[r2SCAN+SOC] (010) monoclinic TaNbMoP₃ surface [Cm], 9.8 Å thick: DOS near E_F (about ±0.2 eV) = 0.582 states/eV per atom
[PBEsol] Ca3RhIn3Ge2, (10-10) film, about 13 Å thick (on the ordered crystal's own axes): DOS near E_F (about ±0.2 eV) = 0.658 states/eV per atom
[PBEsol] (0001) rhombohedral MnFe₄ surface [R3̄m], 12.1 Å thick: DOS near E_F (about ±0.2 eV) = 1.202 states/eV per atom, electron spin polarization in an energy window around E_F = 24.81 %, largest local spin magnetic moment μ_spin = 2.640 μB
[r2SCAN] (110) cubic SnPtGe surface [F4̄3m], 6.6 Å thick (remark: doubtful): DOS near E_F (about ±0.2 eV) = 0.467 states/eV per atom
[HSE06] tetragonal MoFe₂Pt₃ [P4/mmm]: DOS near E_F (about ±0.2 eV) = 0.434 states/eV per atom, electron spin polarization in an energy window around E_F = -24.11 %, largest local spin magnetic moment μ_spin = 3.496 μB
[PBEsol] (110) cubic PtGe₂ surface [Fm3̄m], 10.6 Å thick: DOS near E_F (about ±0.2 eV) = 0.381 states/eV per atom
[r2SCAN+SOC] TaNbInC [P-6m2], (11-20) surface, 4.7 Å film: DOS near E_F (about ±0.2 eV) = 0.451 states/eV per atom
[LDA] In3Se [R-3m], (11-20) surface, 9.8 Å film: DOS near E_F (about ±0.2 eV) = 0.427 states/eV per atom